formula	symmetry	theory	lowest Γ-point phonon frequency excluding acoustic modes (imaginary reported as negative) [cm^-1]
Sc2Ge2Se7	#12	MACE-MPA-0 (machine-learned potential)	-122.2